Calculated properties

Task: estimate the PBE0-D4//rev-vdW-DF2 result for gaseous BiC4H10 in the saturated vapor over solid Bi2(Et)4 (crystal of discrete molecules packed in P21/c, 2 f.u. in the primitive cell) (remark: the same calculation in rev-vdW-DF2 missed its lab check on differences between like compounds; melting and decomposition are ignored; this method overstates metal-organics' vapor pressures, on average over tenfold).
Answer: mole fraction (at the temperature where the vapor pressure is 1 Torr) 1.4e-08